DFT results

compound; symmetry; case; theory; remark; E_surf [J m⁻²]
(10-10) AsHfMo surface; P-62m; thickness t = 18.3 Å; SOGGA; doubtful: it includes the strain energy of another functional's geometry; 2.39